{"compound": "cubic iridium (Ir)", "space_group": "Fm-3m, #225", "system": "germanium atoms randomly occupying iridium lattice sites, N_defects/N_sites = 5.8/100", "method": "GGA-PBEsol", "DOS at E_F [states/(eV atom)]": 0.89}
{"compound": "Sn-for-Cu substitution at the (211) twin boundary in θ-CuAl2", "system": "solute coverage 1.36 atoms/nm²", "method": "LAK + Landauer transport", "remark": "the same calculation in r2SCAN missed its lab check on pure metals' clean boundaries; may include another fault beside the boundary; a lower, rearranged form isn't counted; may not be converged", "increase in resistance-area product over the clean boundary [fΩ m²]": 0.028, "ASR (area-specific resistance) [fΩ m²]": 0.976, "electron reflection coefficient R (mean) [%]": 47.6, "Landauer conductance divided by cross-sectional area [×10¹⁵ S/m²]": 0.4881}
{"compound": "amorphous In-Ga-Zn-O (In:Ga:Zn = 3:1:1)", "system": "O atom (bonded to 4 In; 3.64 Å from the defect) at interstitial H (charge +1; as a hydroxyl; nearest metals In at 2.6 Å, Ga at 2.7 Å, In at 2.7 Å, In at 2.9 Å and In at 3.0 Å)", "method": "HSE06 on r²SCAN geometries", "remark": "such values missed their lab check; a learned potential made the glass", "¹⁷O quadrupole coupling C_Q (eQV_zz/h) [MHz]": -3.50}
{"compound": "aqueous cleavage of the Zn-O bond of Zn(OH)(H2O)2-OIn(OH)2(H2O) (a cluster model of an oxide of In, Ga, Zn or Sn, such as IGZO or ITO) by acid hydrolysis with H3O⁺", "system": "3 more waters included explicitly, 1 mol dm⁻³ etchant, proceeds by hydrolysis", "method": "ωB97M-V/C-PCM//B3LYP-D4", "remark": "this method missed its lab check; the metal has fewer neighbors than in many solids, so may react far more easily than its film; the metal may hold too few waters; ωB97M-V's barriers on metals are below measured ones; forms with a further bridge, which can be much lower, were left out", "ΔG‡ at 25 °C (maximum rise in G from the reactants or any prior minimum) [kJ mol⁻¹]": 23.9, "log10 of the pseudo-first-order Eyring rate constant per bond in s⁻¹ at 25 °C and 1 mol/L etchant": 8.6}
{"compound": "fluorinated monoclinic HfO2(001), with 7.6 bridging F per nm²", "system": "Si atom (bonded to N and 3 C; one of 2 alike) of intact adsorbed SiMe3(NHSiMe3), coverage 0.95 per nm²", "method": "PBEsol ΔSCF on r²SCAN+rVV10 geometries", "remark": "not checked against measurements; one of several forms of this termination; the surface is metastable, as it has a lower form", "Si 2p3/2 core-level binding energy shift relative to Si bonded to N and 3 C in SiMe3(NHSiMe3) vapor [eV]": 0.05}
{"compound": "gaseous Te(SiMe3)Cl", "system": "name: chloro(trimethylsilyl)tellurium", "method": "G0W0@ωB97X-D3(BJ)//ωB97X-D3(BJ)", "remark": "not checked against measurements", "binding energy of the occupied level numbered 8 from the HOMO, degenerate sets counted once [eV]": 14.8, "binding energy of the occupied level numbered 9 from the HOMO, degenerate sets counted once [eV]": 15.8, "binding energy of the occupied level numbered 10 from the HOMO, degenerate sets counted once [eV]": 19.2, "binding energy of the occupied level numbered 11 from the HOMO, degenerate sets counted once [eV]": 22.4, "binding energy of the occupied level numbered 12 from the HOMO, degenerate sets counted once [eV]": 23.3, "binding energy of the occupied level numbered 13 from the HOMO, degenerate sets counted once [eV]": 24.8}
{"compound": "a free-standing (001) film of 6 cation layers cut from tetragonal (P42/nmc) Hf0.5Zr0.5O2", "system": "indexed on a 3.6 × 3.6 × 5.2 Å cell, Hf and Zr in alternate planes, with 1 × (O replaced by 2 Cl) on each face per 26 Å² cell", "method": "HSE06 on r²SCAN+rVV10 geometries", "remark": "not checked against measurements; it may have no barrier to the lower form; only metastable; the k-mesh can miss a band edge", "calculated band gap E_g (counting any surface states) [eV]": 4.46}
{"compound": "c-boron nitride", "system": "interstitial Ni, minimum-energy geometry along the jump path", "method": "r2SCAN meta-GGA", "remark": "not checked against measurements", "V_rel (q = 0) [Å3]": 15.5}
{"compound": "InAs", "space_group": "F-43m", "system": "in biaxial tension in (111), equal strains in the plane, free along its normal", "method": "r2SCAN meta-GGA", "lowest phonon frequency at 16% biaxial strain (small-supercell wavevectors, translational modes excluded, negative if imaginary) [THz]": 1.10}
{"compound": "wurtzite-structure AlN containing 8.33 at.% magnesium and 8.33 at.% hafnium relative to total cations", "system": "(0001) thin film, 0% epitaxial strain, one Al40Mg4Hf4N48 SQS supercell, lowest unconstrained path found for ferroelectric switching of 48 f.u.", "method": "r2SCAN meta-GGA", "remark": "not checked against measurements", "ferroelectric switching energy barrier [meV per formula unit]": 78.2}
{"compound": "bare TiO2 anatase (001)", "system": "etch step CH3Cl(g) → CH3 (on 1 O) + Cl (on 1 Ti), with the surface's Ti-O parted (CH3Cl breaking its C-Cl bond), 1.28 nm² slab cell", "method": "r²SCAN+rVV10", "remark": "the surface is metastable, as it has a lower form", "Bader charge of the reacting Ti atom in the activated complex [e]": 2.29, "Bader charge of the reacting O atom in the activated complex [e]": -1.08, "Bader charge of the reacting C atom in the activated complex [e]": 0.13, "Bader charge of the reacting Cl atom in the activated complex [e]": -0.50}
{"compound": "amorphous In-Ga-Zn-O (In:Ga:Zn = 2:3:1)", "system": "O atom (bonded to 1 In and 2 Ga; 3.39 Å from the defect) at interstitial H (charge +1; as a hydroxyl; nearest metals Ga at 2.5 Å, Ga at 2.6 Å, Ga at 2.6 Å, Zn at 2.7 Å and In at 2.8 Å)", "method": "r2SCAN meta-GGA", "remark": "such values missed their lab check; a learned potential made the glass", "¹⁷O quadrupole coupling C_Q (eQV_zz/h) [MHz]": 5.83, "quadrupole asymmetry parameter η": 0.22}
{"compound": "reaction SiH3CH3* → CH3* + SiH3* on Ni/Si-terminated NiSi(111) precovered with 2.6 PF3 per nm²", "system": "slab cell with a surface area of 1.16 nm²", "method": "optB88-vdW//rev-vdW-DF2", "remark": "the same calculation in rev-vdW-DF2 missed its lab check on clean surfaces' barriers", "activation energy from the adsorbed reactant [eV]": 1.59, "reverse activation barrier from the separately adsorbed products [eV]": 2.87, "transition-state energy relative to the gas-phase reactant [eV]": 1.12}
{"compound": "one Ag adatom on freestanding monolayer h-BN with a ring vacancy of six atoms whose 6 edge atoms each bear one H", "system": "relaxed adsorption geometry", "method": "r²SCAN+rVV10", "nearest-neighbor Ag–H distance [Å]": 2.41}
{"compound": "hexagonal La2O3", "space_group": "P-3m1", "system": "Si on La's site, net spin 1 μB at charge 0 and 0 μB at charge -1, in a metastable form at charge 0", "method": "DD-r²SCAN", "remark": "one charge is never the lowest (negative U)", "acceptor level (0/−) above E_v [eV]": 4.21, "acceptor level (0/−) below E_c [eV]": 1.82}
{"compound": "β-Ga2O3", "space_group": "C2/m", "system": "Ti on Ga's site next to a vacancy of O, on the Ga site with 6 O neighbours at a mean 2.00 Å and the O site with 4 Ga neighbours at a mean 2.01 Å, net spin 0 μB at charge +3 and 1 μB at charge +2", "method": "HISS", "remark": "one charge is never the lowest (negative U); the pair isn't bound at some charges", "configuration-coordinate difference ΔQ between the q = +3 and q = +2 equilibrium geometries [amu^½ Å]": 1.72, "max. atomic displacement, +3/+2 [Å]": 0.13}
{"compound": "hydroxylated wurtzite ZnO(10-10), with 3.0 terminal OH, 3.0 bridging OH and 3.0 H2O per nm²", "system": "F atom (in F6Mo; bonded to Mo; one of 3 alike) of reacted MoF6 (turned into F6MoO (with O from the slab, on Zn)), coverage 0.75 per nm²", "method": "PBEsol ΔSCF on r²SCAN+rVV10 geometries", "remark": "its lab check passed, but had no case like this; other products may be lower", "E_B(F 1s) (adsorbate-free surface E_vac = 0, calibrated to one experimental line) [eV]": 689.16}
{"compound": "amorphous HfOF2", "system": "reaction Hf* + 4 F* + HNMe2(g) → Hf vacancy + HfF3(NMe2)(g) + HF(g) at a top Hf atom (originally bonded to 6 F), 1.39 nm² slab cell", "method": "rev-vdW-DF2//r²SCAN+rVV10", "remark": "r2SCAN+rVV10 missed its lab check on which materials etch; one site of one small amorphous model", "ΔE_overall per atom removed [eV]": 3.31}
{"compound": "clean TiN(100) slab", "system": "etch step *NH2 + *NH → *N + NH3(g) (NH3 forming from NH2 and a neighbouring NH; once the site has reacted with 3 HF), 1.16 nm² slab cell", "method": "RPBE//r²SCAN+rVV10", "remark": "not checked against measurements; a better way to the gas may need less; a higher saddle may lie on the way; its electronic state is in doubt; the initial surface may have a lower form; the reference surface relaxed to a lower form; the saddle covers only a later part of the step", "overall activation barrier including product desorption (maximum energy increase from any state to a subsequent one) [eV]": 0.91}
{"compound": "the aqueous conversion of [MoO2(C7H4O3)(OH)(H2O)]⁻ (distorted octahedral, singlet, ligand bound by 1 carboxyl O and 1 phenolic O) to [MoO2(C7H4O3)(OH)]⁻ (trigonal bipyramidal, singlet, ligand bound by 1 carboxyl O and 1 phenolic O)", "system": "balanced by liquid water; ligand, in any protonation state: salicylate", "method": "LC-ωPBE-D3(BJ)/SMD//B3LYP-D4 with no outer waters", "remark": "not checked against measurements", "Gibbs energy change under standard-state conditions at 25 °C [kJ mol⁻¹]": -7.7}
{"compound": "As vacancy near the heterointerface of Al0.25Ga0.75As grown pseudomorphically on GaAs(001)", "system": "0.7 Å deep in GaAs, measured from interface 1, 4-fold coordinated by Ga", "method": "HSE06 hybrid DFT", "remark": "one site in one model; the defect moves or rebonds away from this site; not converged with the cell's size; this method missed its lab check; includes rebonding", "configuration-coordinate difference ΔQ between the -1 and -3 charge states [amu^½ Å]": 21.4}
{"compound": "SiO2(101) (α-cristobalite, 4.9 single silanols/nm²)", "system": "reaction Ta-O-H* + SiH3(NiPr2) → Ta-O-SiH3* + HNiPr2 (next cycle's ligand exchange; following O-H* + TaCl5 → O-TaCl4* + HCl and then O-TaCl4* + H2O → O-TaCl3(OH)* + HCl and then O-TaCl3(OH)* + H2O → O-TaCl2(OH)2* + HCl and then O-TaCl2(OH)2* + H2O → O-TaCl(OH)3* + HCl and then O-TaCl(OH)3* + H2O → O-Ta(OH)4* + HCl; the grafted Ta is bonded to one O and one OH of the surface), A_cell = 1.63 nm²", "method": "r²SCAN+rVV10", "remark": "not checked against measurements", "binding energy of the reactant to the surface (negative if bound) [eV]": -1.01, "reaction energy from separated reactants to separated products [eV]": -0.88, "reaction energy ΔE from non-interacting reactants to adsorbed products, desorption not included [eV]": -1.45, "energy required to desorb the gaseous product [eV]": 0.57}
{"compound": "Mg at the Σ3 (111)[1-10] symmetric tilt grain boundary in fcc Rh", "system": "one solute atom per 0.75 nm²", "method": "RPBE", "remark": "the same calculation in r2SCAN missed its lab check", "solute binding energy at the most stable site relative to a substitutional site in bulk Rh, negative if bound [eV]": -0.08}
{"compound": "amorphous In-Ga-Zn-O (In:Ga:Zn = 1:4:1)", "system": "Ga atom (bonded to 5 O at 1.87 to 2.04 Å), melt-quench model no. 5, without defects", "method": "HSE06 on r²SCAN geometries", "remark": "such values missed their lab check; a learned potential made the glass", "⁷¹Ga NMR quadrupolar coupling parameter C_Q [MHz]": 4.9}